First-principles data

amorphous HfO2 with 6.7 OH per nm², reaction O-[C5H13O2Si]* + HfCp2Me2 → O-Hf(C5H5)2Me* + [C5H13O2Si]Me* (HfCp2Me2 = bis(cyclopentadienyl)dimethylhafnium) at a full inhibitor layer of trimethoxy(propyl)silane (bound by Si(nPr)(OMe)3 + H* → SiC5H13O2* + CH4O; 2.5 per nm²), less one molecule per cell,, 1.19 nm² cell; HSE06-D3(BJ)//r2SCAN+rVV10 (remark: not checked against measurements; an unconfirmed saddle; one patch of a glass that a learned potential made); transition-state level, with the zero of energy at the separated reactants: 1.19 eV; activation barrier relative to the adsorbed state: 2.34 eV